Computed values

With PBEsol on r2SCAN+rVV10 geometries, we obtain for a substrate-free HfO₂ film 6 cation layers thick, cut parallel to the (010) plane of the monoclinic P21/c crystal (1 added O (peroxo) per side per 26 Å² cell) (remark: not checked against measurements) a γ_surf (mean of both faces, relative to the crystal and free O2 at 0 K) of 1.36 J/m^2, a relative energy ΔE taking the bulk m-phase (P21/c) and isolated O₂ at 0 K as zero of 373.7 meV per cation, an energy change on O₂ uptake by the bare film to form peroxide, per oxygen atom added (negative if favored) of -0.189 eV and a magnitude of the vacuum-level step across the film of 0.00 eV. Calculations on a freestanding (100)-oriented antipolar Pbca ZrO₂ thin film with a thickness of 3 cation layers (indexing cell: 10.1 × 5.3 × 5.1 Å, adsorbates: none) with r2SCAN+rVV10 (remark: not checked against measurements; it may have no barrier to the lower form; only metastable) yield a γ_surf (mean of both faces) of 2.41 J/m^2, an energy above the bulk monoclinic (P21/c) polymorph of 1360.8 meV per cation, an E_rel with respect to the lowest minimum located for this film of 397 meV per cation and a magnitude of the vacuum-level step across the film of 0.34 eV.